First-principles data

[LAK on r2SCAN geometries] low-density amorphous InGaZnO4 (5.53 g/cm³), In atom (bonded to 5 O; to 6 O without the defect; 3.39 Å from the defect) at interstitial H (charge -1; as a hydroxyl; nearest metals Ga at 2.3 Å, Ga at 2.4 Å, Ga at 3.0 Å, Ga at 3.0 Å and Ga at 3.1 Å) (remark: such values missed their lab check, which had only other elements; a learned potential made the glass; metals trap two of the electrons, and in HSE06 such forms are almost never as stable as charge +1; includes a lasting rearrangement of the glass): nuclear quadrupole interaction constant C_Q(¹¹⁵In) = -114 MHz